Simulation summary

Within r2SCAN on r2SCAN+rVV10 geometries, a surface Ru atom (bonded to 2 H and 9 Ru, and to Si of the adsorbate; level with the adsorbate-free surface's top heavy atom; one of 2 alike) beside intact adsorbed SiH2 on Ru(0001), with a full layer of H in fcc hollows (coverage 0.99 per nm²) (remark: a bond of the surface opens) is found to have a Bader charge on Ru in the ground state of -0.17 e, a Q_Bader of Ru (final state, incl. core-hole charge) of -0.46 e and a CLS_max − CLS_min for Ru 3d5/2 over like atoms (initial state) of 0.06 eV.